Computed values

1. Cu$_{4}$CoNb [F$\bar{4}$3m, #216], fixed NbIrCu$_{4}$ cell: PBEsol+SOC magnetic moment per atom 0.02 Bohr magnetons per atom
2. Mn$_{3}$Y$_{5}$Sb$_{8}$ [R$\bar{3}$m, #166]: MACE-MPA-0 (machine-learned potential) modulus of rigidity (Hill average) 23.71 GPa, Young's modulus (Voigt–Reuss–Hill average) 60.42 GPa, second-order elastic constant C$_{11}$ 77.82 GPa, second-order elastic constant C$_{12}$ 24.87 GPa, second-order elastic constant C$_{13}$ 33.70 GPa, second-order elastic constant C$_{33}$ 61.76 GPa
3. dinickel germanide [P6$_{3}$/mmc, #194], -1.6% strain applied along the [11$\bar{2}$0] axis: r2SCAN DOS near E$_{F}$ (about ±0.2 eV) 0.583 states/eV per atom, strain energy per atom 1.357 meV atom⁻¹, stress along the uniaxial loading direction (positive for tension) -2.158 GPa
4. Cd$_{4}$Au$_{5}$ [I4/mmm, #139]: PET-MAD-S 1.6 (machine-learned potential) enthalpy of formation -0.14 eV per atom